Computed values

formula  space group  method  Hill-averaged Poisson ratio
CsCl-type AuLi  #221  rVV10  0.395